| formula | space group | case | theory | remark | zirconium-91 principal hyperfine coupling (smallest in magnitude) [MHz] | ⁹¹Zr principal hyperfine coupling constant of intermediate magnitude [MHz] | A(⁹¹Zr) principal value (largest in magnitude) [MHz] |
|---|---|---|---|---|---|---|---|
| monoclinic zirconium oxide | P2₁/c | tantalum–aluminum complex (Ta_Zr–Al_Zr), charge +1, spin 1/2, about C1 symmetry, nucleus: Zr with 7 O at 2.04 to 2.36 Å, 2.36 Å from the atom with the most spin | HSE06 hybrid DFT | a lower, rearranged state exists; the isotropic part is numerically unsure by about 3 MHz; the isotropic part lacks core polarization | 7.91 | 8.34 | 9.92 |